When t-phase ZrO2 (space group P42/nmc) with 6.25 cation% Ti (in-plane cell vectors of the polar phase's (001) plane scaled by +1% biaxial strain, own orientation of lowest energy, one special quasi-random Zr30Ti2O64 cell) is calculated with r2SCAN+rVV10 (remark: the tetragonal cell is distorted, and is tetragonal only on average), the effective coordination number of Ti is 4.4, the mean bond length around Ti is 1.898 Å, the effective coordination number of Zr is 6.2, the mean bond length around Zr is 2.135 Å, the effective coordination number of O is 3.0 and the mean bond length around O is 2.118 Å.
We ran r2SCAN+rVV10 on polar orthorhombic (Pca21) Hf0.5Zr0.5O2 with Ti on 6.25% of the cation sites (clamped to the polar phase's (001) plane at -2% biaxial strain, in its own lowest orientation, one quasi-random Hf15Zr15Ti2O64 cell) and found that its effective coordination number of Ti is 5.8, its mean bond length around Ti is 2.010 Å, its effective coordination number of Hf is 6.7, its mean bond length around Hf is 2.129 Å, its effective coordination number of Zr is 6.7 and its mean bond length around Zr is 2.142 Å.
We ran r2SCAN+rVV10 on the perovskite compound SrTiO3 (pseudomorphic (111) layer, equibiaxial strain -1%, crystal symmetry C2/c) (remark: not checked against measurements; its symmetry isn't settled) and found that its effective coordination number of Ti is 6, its largest deviation of Ti from its ideal lattice site is 0.00 Å and its largest deviation of O from its ideal lattice site is 0.15 Å.
When the perovskite compound BaTiO3 ((111)-oriented film under +2% biaxial strain, space group Cm) is calculated with r2SCAN+rVV10 (remark: not checked against measurements), the effective coordination number of Ti is 4.6, the largest deviation of Ti from its ideal lattice site is 0.24 Å and the largest deviation of O from its ideal lattice site is 0.04 Å.